SevenNet-0 (machine-learned potential) predicts that NiCuIn [No. 156] has an elastic modulus C11 of 161.4 GPa, an elastic modulus C12 of 121.2 GPa, an elastic modulus C13 of 100.2 GPa, an elastic modulus C33 of 183.3 GPa and an elastic modulus C44 of 2.75 GPa. PBEsol predicts that TiNi2Ag [Fm-3m] (remark: doubtful: the cell is unstable against strain in DFT) has an elastic modulus C11 of 160.8 GPa, an elastic modulus C12 of 185.9 GPa and an elastic modulus C44 of 74.55 GPa.